First-principles data

CoRu5Ir6 [Immm, #71]; r²SCAN; DOS(E_F) (with SOC) 0.91 per eV per atom; cohesive energy per atom with spin-orbit coupling (SOC) 6.14 eV per atom
Mg2Au5Ge [Cmmm, #65]; r²SCAN; DOS(E_F) (with SOC) 0.27 per eV per atom
Tl3InCr2Cl9 [P-3m1]; r2SCAN+U+rVV10; DOS(E_F) (with SOC) 0.09 per eV per atom
K3Zn2PtO6 [C2/m, #12]; r²SCAN; DOS(E_F) (with SOC) 0.55 per eV per atom; cohesive energy per atom with spin-orbit coupling (SOC) 3.64 eV per atom
BaPdPtAl2 [P4/nmm]; r²SCAN; DOS(E_F) (with SOC) 0.56 per eV per atom
BaIr2Zn2B [P4/mmm]; r²SCAN; DOS(E_F) (with SOC) 0.35 per eV per atom
Ir2HfAl [I4/mmm, #139]; r²SCAN; DOS(E_F) (with SOC) 0.19 per eV per atom; cohesive energy per atom with spin-orbit coupling (SOC) 6.65 eV per atom
Np3Si2 [P4/mbm, #127]; r²SCAN; DOS(E_F) (with SOC) 0.94 per eV per atom
TiNbAuAl [Pmmm]; r²SCAN; DOS(E_F) (with SOC) 0.72 per eV per atom
La4IrPd2 [C2/m, #12]; r²SCAN; DOS(E_F) (with SOC) 0.76 per eV per atom
CaAg2Au [P21/c, #14]; r²SCAN; DOS(E_F) (with SOC) 0.32 per eV per atom
La2Au3Al5 [Ibam, #72]; r²SCAN; DOS(E_F) (with SOC) 0.42 per eV per atom
La12Cu5Bi [Immm, #71]; r²SCAN; DOS(E_F) (with SOC) 0.91 per eV per atom
SrAuZn2Ge [I4mm, #107]; r²SCAN; DOS(E_F) (with SOC) 0.29 per eV per atom
PdPt4Se8 [R-3m, #166]; r²SCAN; DOS(E_F) (with SOC) 0.16 per eV per atom
HfIrGe [P-62m]; r²SCAN; DOS(E_F) (with SOC) 0.48 per eV per atom
Nb3Pt4Al2 [C2/m, #12]; r²SCAN; DOS(E_F) (with SOC) 0.36 per eV per atom; cohesive energy per atom with spin-orbit coupling (SOC) 6.04 eV per atom
Ag2Au3In [Cmmm, #65]; r²SCAN; DOS(E_F) (with SOC) 0.31 per eV per atom
SrAu2 [I41/amd, #141]; r²SCAN; DOS(E_F) (with SOC) 0.36 per eV per atom
Sc2Mg2AuCd3 [P-4m2]; r²SCAN; DOS(E_F) (with SOC) 0.34 per eV per atom
SrY4Te6 [Cmcm, #63]; r2SCAN+rVV10; DOS(E_F) (with SOC) 0.34 per eV per atom
Ba4GaSb [Pnma]; r²SCAN; DOS(E_F) (with SOC) 0.10 per eV per atom
La2Au5Ge3 [Ibam, #72]; r²SCAN; DOS(E_F) (with SOC) 0.40 per eV per atom
BaPd2GaSn [P4/nmm]; r²SCAN; DOS(E_F) (with SOC) 0.40 per eV per atom
Ba2Rh4BiSb3 [P-4m2, #115]; r²SCAN; DOS(E_F) (with SOC) 0.68 per eV per atom
MgTaNi4 [F-43m, #216]; r²SCAN; DOS(E_F) (with SOC) 0.88 per eV per atom; cohesive energy per atom with spin-orbit coupling (SOC) 4.78 eV per atom
Y2Au5Al8Si2 [Cmmm, #65]; r²SCAN; DOS(E_F) (with SOC) 0.32 per eV per atom
Sr2InBiAs [P21/m, #11]; r2SCAN+rVV10; DOS(E_F) (with SOC) 0.18 per eV per atom
Mo3Pt2N [P4132]; r²SCAN; DOS(E_F) (with SOC) 0.26 per eV per atom
MoPd4Pt [P2/m]; r²SCAN; DOS(E_F) (with SOC) 0.86 per eV per atom
Ba4Pt9In13 [P-6m2, #187]; r²SCAN; DOS(E_F) (with SOC) 0.44 per eV per atom
La5Ge2Sb2 [Cmce, #64]; r2SCAN+rVV10; DOS(E_F) (with SOC) 0.73 per eV per atom